Ba<sub>4</sub>AsBiO [#107] by TASK => mean electron effective mass 0.31 electron masses
CsRbCa<sub>2</sub>Sb<sub>2</sub> [#99] by DFT-r2SCAN (remark: doubtful) => mean electron effective mass 0.65 electron masses
Sr<sub>2</sub>AuP [#166] by DFT-r2SCAN => mean electron effective mass 0.27 electron masses
Zn2SnSiSb2P2 [#1] by DFT-r2SCAN => mean electron effective mass 0.32 electron masses